With r²SCAN+rVV10, we obtain for P4/nmm SnO(001) on Pnma CaTiO3(010) an interfacial work of separation of 0.576 J/m2, a shortest nearest-neighbor distance across the interface of 3.04 Å and a dipole-induced potential shift at the interface of -0.838 eV. With r²SCAN+rVV10, we obtain for a film of NdOCl(001) on Na$_2$S(111) an interfacial work of separation of 0.252 J/m2, a shortest nearest-neighbor distance across the interface of 2.73 Å and a dipole-induced potential shift at the interface of 0.174 eV. Calculations on a film of In(110) on BaS(100) with r²SCAN+rVV10 (remark: this method failed a lab check: work of separation) yield an interfacial work of separation of 0.538 J/m2. Calculations on VAcO$_3$ (Pm-3m) with r2SCAN yield a net spin moment of 0.00 μB/atom. With r²SCAN+rVV10, we obtain for a film of FeP$_2$(010) on Cs$_2$TeCl$_6$(111) an interfacial work of separation of 0.235 J/m2, a shortest nearest-neighbor distance across the interface of 3.47 Å and a dipole-induced potential shift at the interface of 0.313 eV. With r²SCAN+rVV10 with HSE06 band edges, we obtain for the CdZnTe$_2$(001) [zincblende (100)]/Mg$_3$P$_2$(100) interface a valence band offset ΔE$_v$ (positive if lower in Mg$_3$P$_2$) of 0.449 eV and a conduction band offset ΔE$_c$ (positive if lower in Mg$_3$P$_2$) of -0.253 eV. With r²SCAN+rVV10 with HSE06 band edges, we obtain for the ZnF$_2$(100)/CuBSe$_2$(101) interface a valence band offset ΔE$_v$ (positive if lower in CuBSe$_2$) of -4.16 eV and a conduction band offset ΔE$_c$ (positive if lower in CuBSe$_2$) of -0.351 eV. With r²SCAN+rVV10, we obtain for a film of In$_2$Ge$_2$O$_7$(010) on ZnTiO$_3$(0001) an interfacial work of separation of 1.54 J/m2, a shortest nearest-neighbor distance across the interface of 1.90 Å and a dipole-induced potential shift at the interface of 0.741 eV. Calculations on AlIn$_2$N$_3$ (Cmc2$_1$) with HSE06 yield a calculated lowest direct bandgap of 2.10 eV and a calculated band gap with SOC of 2.10 eV. Calculations on brenkite (Ca$_2$CO$_3$F$_2$) with r²SCAN+rVV10 yield a ΔH$_f$ of -3.15 eV per atom. Calculations on a Mo$_5$Si$_3$/Ge(110) Schottky contact with r2SCAN yield an energy per unit interface area of 1.43 J/m2. Calculations on a film of SrBiO$_3$(10-1) on As$_2$Se$_3$(010) with r²SCAN+rVV10 yield an interfacial work of separation of 0.540 J/m2, a shortest nearest-neighbor distance across the interface of 1.73 Å and a dipole-induced potential shift at the interface of -0.978 eV.